DFT results

a Si vacancy near the interface of SiO2 on relaxed Si0.75Ge0.25(001), 3.8 Å into the Si0.75Ge0.25 from interface 1, at a site bonded to 1 Ge + 3 Si; r2SCAN (remark: one site in one model; one charge is only metastable; includes a wider rearrangement of the stack; the defect moves or rebonds away from this site; not converged with the cell's size; the same calculation in HSE06 missed its lab check); thermodynamic charge-state transition energy (0/-1) from the valence band top of Si0.75Ge0.25 0.85 eV